Computed values

With r2SCAN+D3(BJ)-ATM, we obtain for MgIn2SnN4 in #121 an enthalpy of formation of -0.3 eV per atom.

Calculations on CaLaSi2 in #26 with PBEsol yield an enthalpy of formation of -0.7 eV per atom.

With r2SCAN+SOC, we obtain for LuScS2F2 in #74 an enthalpy of formation of -3.1 eV per atom.

Calculations on SrB2C2 in #127 with PBEsol yield an enthalpy of formation of -0.3 eV per atom.

Calculations on K2CdGeS4 in C2 with PBEsol yield an enthalpy of formation of -0.9 eV per atom.

With r2SCAN, we obtain for CaSe3 in #7 an enthalpy of formation of -1.1 eV per atom.

Calculations on Cd2SePo in #122 with HSE06 yield an enthalpy of formation of -0.6 eV per atom.

With LDA, we obtain for InLa2Zn3Al4 in #115 an enthalpy of formation of -0.5 eV per atom.